Simulation summary

r2SCAN gives a neutral Ga vacancy in TiPdNiGa (F-43m) (32-atom cell) a density of electronic states g(E) within roughly 0.4 eV on either side of the Fermi level of 0.722 states/eV per atom. PBEsol gives a neutral vacant N site (Va_{N}) (site 4 of 5) in Zr8C3N5 (#8) (48-atom cell) (remark: doubtful) a density of electronic states g(E) within roughly 0.4 eV on either side of the Fermi level of 0.262 states/eV per atom. r2SCAN gives Y incorporated on the Au sublattice (Y_{Au}) in L10 CuAu (1 in 16) a substitutional energy of -0.89 eV. LDA predicts that ordered Si0.75Ge0.25S (#5) (remark: doubtful: the gap is so narrow that the bands may be crossed or inverted) has a calculated energy gap of 0.12 eV. PBEsol predicts that AlNbTiN (#187) has a density of electronic states g(E) within roughly 0.2 eV on either side of the Fermi level of 0.459 states/eV per atom, an isotropic shear modulus μ (Hill approximation) of 118.5 GPa, an isotropic Young's modulus in the Voigt–Reuss–Hill (VRH) scheme of 291.9 GPa, an elastic tensor component C11 of 319.7 GPa, an elastic tensor component C12 of 106.6 GPa and an elastic tensor component C13 of 113.5 GPa. HSE06 gives a neutral O vacancy (site 2 of 5) in Sc2HfSiO7 (Cm) (44-atom cell) a calculated max. energy gap near EF of 3.526 eV and a calculated HOMO-LUMO energy gap ΔEHL of 2.617 eV. r2SCAN+rVV10 gives In2AlMnBa (#123) a density of electronic states g(E) within roughly 0.4 eV on either side of the Fermi level of 0.465 states/eV per atom. HSE12 gives the (110) face of AlInSc2N4 (#123) (4.4 Å film) an electron affinity (EA) of 2.78 eV. BEEF-vdW gives a (11-20)-cut slab of AlSr (about 9 Å thick) a density of electronic states g(E) within roughly 0.2 eV on either side of the Fermi level of 1.078 states/eV per atom. r2SCAN predicts that Cd substituting for Mo in MoAl5 (R-3c) (1 in 8) has a density of electronic states g(E) within roughly 0.4 eV on either side of the Fermi level of 0.306 states/eV per atom. HSE06 predicts that the (010) face of BiSn2SbSe5 (#8) (11.7 Å film) has an electron affinity (EA) of 3.61 eV. RPA@r2SCAN predicts that WMo2ReB8 (#6) has an energy of mixing ΔE_mix (reference states: MoWB4 and ReMoB4, both in space group R3m) of -3.295 meV/atom. HSE06 predicts that MgCu8In3 (P3m1) has a density of electronic states g(E) within roughly 0.4 eV on either side of the Fermi level of 0.199 states/eV per atom. r2SCAN gives InPtTa (#216) a bulk elastic modulus of 175 GPa. GAM gives C11b Cr2Al (I4/mmm) a density of electronic states g(E) within roughly 0.4 eV on either side of the Fermi level of 0.851 states/eV per atom. r2SCAN gives a neutral O vacancy (next to 1 Ru and 1 Sc) in Ba3ScRu2O9 (P-3m1) (30-atom cell) an average outward relaxation of the first-neighbor shell around the defect of 0.029 Å and a maximum displacement of a host atom from its unrelaxed position of 0.201 Å. HSE06 gives the (11-20) face of PtBa2Si (#160) (6.5 Å film) a work function φ of 2.54 eV. HISS predicts that In substituting for Hf in HfSn3S7Te (P3m1) (1 in 4) has a density of electronic states g(E) within roughly 0.4 eV on either side of the Fermi level of 0.147 states/eV per atom. PET-OMat-S (machine-learned potential) predicts that the (100) surface of TiV5 (Cmmm) (8.6 Å film) has a surface formation energy of 2.11 J m⁻². r2SCAN gives ordered Ta1.5Nb1.5In (#107) an average volume per atom of 18.8 Å³ per atom. HSE06 predicts that the (100) face of Zn3Cd2S4Se (#44) (5.9 Å film) has an ionization potential of 6.35 eV. r2SCAN gives neutral antisite N on the Ga sublattice (N_{Ga}) (site 1 of 3) in Ga3SiCN3 (#6) (32-atom cell) a cell spin magnetic moment of 2 μ_B and a maximum local spin moment of 0.696 μ_B. HSE06 gives the (001) face of LuTaO4 (lutetium orthotantalate) (#12) (13.4 Å film) an ionization potential of 8.46 eV. PBEsol predicts that Zn6IrCa2 (#164) has a ΔHf of -0.29 eV per atom. r2SCAN-L predicts that Li substituting for Ti in C54 TiSi2 (Fddd) (25% Li) has a density of electronic states g(E) within roughly 0.4 eV on either side of the Fermi level of 0.379 states/eV per atom. r2SCAN+rVV10 gives the (11-20) face of CrLiSe2 (#166) (14.6 Å film) an electron affinity (EA) of 4.78 eV. PET-OMat-S (machine-learned potential) predicts that the (100) surface of RhCo5Ni2 (Pmmn) (6.0 Å film) has a surface formation energy of 2.05 J m⁻². HSE06 gives the (100) face of Ag5Pd2La4 (#10) (7.4 Å film) a calculated energy gap of 0.00 eV. HSE06 predicts that W incorporated on the Sb sublattice (W_{Sb}) in Y4SbAsSe2 (#10) (1 in 4) has a density of electronic states g(E) within roughly 0.4 eV on either side of the Fermi level of 0.329 states/eV per atom. r2SCAN+rVV10 predicts that a neutral vacant Sn site (Va_{Sn}) in SnNbK2O6 (#225) (40-atom cell) has a density of electronic states g(E) within roughly 0.4 eV on either side of the Fermi level of 0.329 states/eV per atom. optPBE-vdW predicts that Sn2Ge3SeTe4 (Imm2) has a calculated energy gap of 0.00 eV. HSE06 gives Cs2CaI4 (I4/mmm) a length of lattice vector a of 6.167 Å, a c lattice constant of 19.34 Å, a ρ_calc of 3.673 g/cc, an average nearest-neighbor distance of 3.309 Å and a ⟨dNN⟩ for I of 3.103 Å.